First-principles data

Formula  Space group  System  Theory  Remark  Result  expt.
NbIrSi  Pnma, No. 62  -  r²SCAN + SOC  The undoped crystal's own electrons and holes change the coefficient by 10 μV/K or more up to 10²¹ per cm³ at 300 K, up to 10²¹ at 600 K and up to 10²¹ at 900 K, and the second set's often at heavier doping and lower temperature too. Those values, of which some even have their sign reversed, hang on the overlap, and on giving electrons and holes the same relaxation time. HSE06 gives these bands no gap  undoped electrical conductivity over relaxation time along the a axis at 300 K 62 ×10¹⁸ per Ω m s; undoped electrical conductivity over relaxation time along the a axis at 600 K 59 ×10¹⁸ per Ω m s; undoped electrical conductivity over relaxation time along the a axis at 900 K 59 ×10¹⁸ per Ω m s; undoped electrical conductivity over relaxation time along the b axis at 300 K 74 ×10¹⁸ per Ω m s; undoped electrical conductivity over relaxation time along the b axis at 600 K 75 ×10¹⁸ per Ω m s; undoped electrical conductivity over relaxation time along the b axis at 900 K 79 ×10¹⁸ per Ω m s  -
ScZr₃Sn₂C₂  P3m1, No. 156  -  DFT (r2SCAN)  -  temperature coefficient of resistivity at 300 K 0.39 % per K; resistivity ρ at T = 77 K 3.3 uOhm cm; 300 K resistivity of a 8 nm line along the most conductive of the three axes 27 uOhm cm; current-weighted average electron MFP ⟨ℓ⟩ at 300 K 7.8 nm; Drude lifetime τD at T = 300 K 12 fs; Wiedemann–Franz electronic thermal conductivity at 300 K 32 W/(m·K)  -
MnWO₃F₂  Cmcm, No. 63  -  r²SCAN+U and HSE06  -  vibrational frequency with the highest IR intensity 657 cm-1; integrated molar absorption coefficient of the strongest IR band 2137 km/mol; sum of IR intensities 5923 km/mol; frequency of the highest polar LO mode 1026 cm-1  -
YMnS3  Pnma  -  DFT (r2SCAN)  without LO-TO splitting  maximum zone-center phonon frequency (no LO-TO splitting) 330 cm-1  -
Cu₂GaAlO₄  P3̄m1, No. 164  -  hybrid DFT (HSE06)  -  electronic contribution to the dielectric constant 4.67; real part of the refractive index 2.16; optical birefringence 0.249; sub-gap reflectivity R 0.135; optical polarizability 10.9 Å³ per formula unit  -
Sr3B2S6  C2/c  at 600 K  DFT (r2SCAN)  -  median heat-carrier MFP 8.2 nm; median heat-carrier speed 2.5 km/s; median lifetime of heat-carrying phonons 3.0 ps  -
La3CuO2S3  Pnma  -  DFT (r2SCAN)  -  vibrational free energy at 50 K 38 meV per atom; vibrational free energy at 100 K 35 meV per atom; vibrational free energy at 200 K 19 meV per atom; vibrational free energy at 298 K -7 meV per atom; vibrational free energy at 600 K -129 meV per atom; vibrational free energy at 1000 K -350 meV per atom  -
layered perovskite Rb₂MgF₄  -  mobile electrons  HSE06 + SOC  -  Seebeck coefficient (1e+18 cm⁻³ doping, 900 K) -549 μV K⁻¹; Seebeck coefficient (1e+19 cm⁻³ doping, 900 K) -352 μV K⁻¹; Seebeck coefficient (1e+20 cm⁻³ doping, 900 K) -167 μV K⁻¹  -
KGeON  Pca21  electrons  HSE06 + SOC  -  Seebeck coefficient (1e+18 cm⁻³ doping, 600 K) -455 μV K⁻¹; Seebeck coefficient (1e+19 cm⁻³ doping, 600 K) -261 μV K⁻¹; Seebeck coefficient (1e+20 cm⁻³ doping, 600 K) -99 μV K⁻¹  -
Ga₂Te₅ (digallium pentatelluride)  Cc, No. 9  -  r²SCAN and r²SCAN+rVV10  -  electronic contribution to the dielectric constant 13.0; lattice contribution to the permittivity ε_latt 24.8; real part of the refractive index 3.61; optical birefringence 1.054; sub-gap reflectivity R 0.321; optical polarizability 43.3 Å³ per formula unit  -
SrCa₂WO₆  R3, No. 146  -  DFT (r2SCAN)  -  average second-order on-site IFC of Sr atoms 145 N/m; average second-order on-site IFC of Ca atoms 139 N/m; average second-order on-site IFC of W atoms 601 N/m; average second-order on-site IFC of O atoms 195 N/m  -
CsNiF₃ (cesium nickel trifluoride)  R3̄m, No. 166  -  r²SCAN+U and HSE06  -  electronic contribution to the dielectric constant 2.41; lattice contribution to the permittivity ε_latt 3.57; real part of the refractive index 1.55; optical birefringence 0.018; sub-gap reflectivity R 0.047; optical polarizability 6.19 Å³ per formula unit  CsNiF3 (P63/mmc): refractive index = 1.4784 (at 589 nm, middle principal value)
inverse spinel magnesium orthostannate  Imma, No. 74  calculated at 600 K  DFT (r2SCAN)  -  phonon thermal conductivity in the a direction inside one 100 nm grain 5.7 W/(m·K); κL ∥ b (within one 100 nm grain) 8.5 W/(m·K); c-axis κph within one 100 nm crystallite 5.8 W/(m·K)  -
Mg₂CdZn₂Te₅  I4̄m2, No. 119  -  r²SCAN and r²SCAN+rVV10  -  electronic contribution to the dielectric constant 6.47; lattice contribution to the permittivity ε_latt 2.62; real part of the refractive index 2.54; optical birefringence 0.039; sub-gap reflectivity R 0.190; optical polarizability 48.5 Å³ per formula unit  -
SrSnSe₂  Cm, No. 8  -  r²SCAN+rVV10  -  bulk modulus of elasticity 38 GPa  -
TlLuTe₂  R3̄m, No. 166  -  r²SCAN+rVV10  -  rms atomic displacement of thallium per Cartesian direction at 0 K 0.045 Å; rms atomic displacement of lutetium per Cartesian direction at 0 K 0.036 Å; rms atomic displacement of tellurium per Cartesian direction at 0 K 0.039 Å  -